DFT results

Formula, Symmetry, System, Functional, Remark, Result
Sr2AuP, R3m, -, r²SCAN, -, lowest zone-center optical phonon frequency (negative if imaginary) 56.24 cm^-1; lattice thermal conductivity (κ_xx + κ_yy + κ_zz)/3 at 300 K 1.185 W m⁻¹ K⁻¹; basal-plane (⊥ c) lattice thermal conductivity at T = 300 K 1.314 W m⁻¹ K⁻¹; average lattice thermal conductivity of the isotopically pure crystal at 300 K 1.186 W m⁻¹ K⁻¹
A15 V3Ir, -, uniaxial strain ε = +3% along [001], SevenNet-0 (machine-learned potential), -, lowest zone-center optical phonon frequency (negative if imaginary) 90.95 cm^-1
strontium peroxide, Cmcm, -, PBEsol, -, lowest zone-center optical phonon frequency (negative if imaginary) 100.7 cm^-1
Ta2GaC MAX phase, -, "+2.4% [1-100] uniaxial strain, lateral dimensions fixed", PBEsol, -, lowest zone-center optical phonon frequency (negative if imaginary) 60.88 cm^-1
CuBiZrS4, Imma, at a pressure of 1 GPa, r²SCAN, -, lowest zone-center optical phonon frequency (negative if imaginary) 40.03 cm^-1
PtPdAg4, Pmmm, -, HSE06, -, lowest zone-center optical phonon frequency (negative if imaginary) 46.88 cm^-1
TiVPd2Si4, P4/mmm, -, PBEsol, -, lowest zone-center optical phonon frequency (negative if imaginary) 93.03 cm^-1
CoNiW2P4, P-3m1, -, HSE06, -, lowest zone-center optical phonon frequency (negative if imaginary) 98.74 cm^-1
TiNiCuAl, F-43m, -, PET-OMAD-S (machine-learned potential), -, lowest zone-center optical phonon frequency (negative if imaginary) 122.7 cm^-1
InGa2P3, C2221, -, PBEsol, -, lowest zone-center optical phonon frequency (negative if imaginary) 69.34 cm^-1; lattice thermal conductivity (κ_xx + κ_yy + κ_zz)/3 at 300 K 39.55 W m⁻¹ K⁻¹; average lattice thermal conductivity of the isotopically pure crystal at 300 K 40.77 W m⁻¹ K⁻¹
NaAlAsH, P63mc, at 9 GPa, PBE0, -, lowest zone-center optical phonon frequency (negative if imaginary) 85.72 cm^-1
SrLaAg2As2, P-3m1, in the SrLaAg2Sb2 lattice, PET-MAD-S 1.6 (machine-learned potential), -, lowest zone-center optical phonon frequency (negative if imaginary) 54.60 cm^-1
Ti4PdAg, Cmmm, -, r²SCAN, -, lowest zone-center optical phonon frequency (negative if imaginary) -27.70 cm^-1
ordered Cs1.5Rb0.5Te, P-4m2, under biaxial strain of +1.5% in the (001) plane, PET-OMat-S (machine-learned potential), -, lowest zone-center optical phonon frequency (negative if imaginary) 32.29 cm^-1
Si5Sn, I-4m2, -, vdW-DF3-opt2, -, lowest zone-center optical phonon frequency (negative if imaginary) 81.76 cm^-1
ordered Ba0.25Ca0.75O, P4/mmm, -, HSE06, -, lowest zone-center optical phonon frequency (negative if imaginary) -179.1 cm^-1
ScI3, R-3, +3% biaxial strain in the (0001) plane, PET-OMat-S+D3(BJ) (machine-learned potential), -, lowest zone-center optical phonon frequency (negative if imaginary) 41.12 cm^-1
Pt5Au, Cmmm, -, PBEsol, -, lowest zone-center optical phonon frequency (negative if imaginary) 96.39 cm^-1
AgGaGeSe4, I-4, +1.2% uniaxial strain along [100], r²SCAN, -, lowest zone-center optical phonon frequency (negative if imaginary) 47.44 cm^-1; mean clamped-ion dielectric constant 7.502; direction-averaged n(0) 2.739
wurtzite-kesterite copper zinc silicon sulfide, -, -, PBEsol, -, lowest zone-center optical phonon frequency (negative if imaginary) 67.74 cm^-1; mean clamped-ion dielectric constant 7.764; direction-averaged n(0) 2.786
LaMnNbO6, P312, -, PBEsol, -, lowest zone-center optical phonon frequency (negative if imaginary) 70.02 cm^-1
CsNaCdO2, C2/m, -, PBEsol, -, lowest zone-center optical phonon frequency (negative if imaginary) 39.20 cm^-1
FeNi3S4, P-43m, -, r²SCAN, doubtful, lowest zone-center optical phonon frequency (negative if imaginary) 111.3 cm^-1
KIrTe2, P-3m1, -, r2SCAN+D3(BJ)-ATM, -, lowest zone-center optical phonon frequency (negative if imaginary) 97.77 cm^-1; mean clamped-ion dielectric constant 10.62; direction-averaged n(0) 3.259
BaPtZnIn, R3m, uniaxial strain ε = +0.75% along [0001], r²SCAN, -, lowest zone-center optical phonon frequency (negative if imaginary) 59.25 cm^-1
ordered ZnS0.4Se0.4Te0.2, R3m, -, PET-OMat-S+D3(BJ) (machine-learned potential), -, lowest zone-center optical phonon frequency (negative if imaginary) 31.78 cm^-1; lattice thermal conductivity (κ_xx + κ_yy + κ_zz)/3 at 300 K 7.043 W m⁻¹ K⁻¹; basal-plane (⊥ c) lattice thermal conductivity at T = 300 K 8.338 W m⁻¹ K⁻¹; phonon thermal conductivity along the c-axis at 300 K 4.455 W m⁻¹ K⁻¹; average lattice thermal conductivity of the isotopically pure crystal at 300 K 7.287 W m⁻¹ K⁻¹
YPtGe3, I4mm, -, PET-OMat-S (machine-learned potential), -, lowest zone-center optical phonon frequency (negative if imaginary) 46.99 cm^-1
SrSc2S4, I422, -, r²SCAN, -, lowest zone-center optical phonon frequency (negative if imaginary) 47.67 cm^-1; mean clamped-ion dielectric constant 4.951; direction-averaged n(0) 2.225; signed birefringence (n_ε − n_ω) 0.221
ZrIrCoAl, F-43m, under biaxial strain of +1.2% in the (001) plane, HSE06, -, lowest zone-center optical phonon frequency (negative if imaginary) 158.0 cm^-1
WNi3Mg2, P4/mmm, -, r²SCAN, -, lowest zone-center optical phonon frequency (negative if imaginary) 95.49 cm^-1
Ru2CoAl4, R-3m, uniaxial strain ε = +1% along [11-20], PBEsol, -, lowest zone-center optical phonon frequency (negative if imaginary) 99.88 cm^-1
Hf2GaC, P63/mmc, -, PET-OMAD-S (machine-learned potential), -, lowest zone-center optical phonon frequency (negative if imaginary) 49.72 cm^-1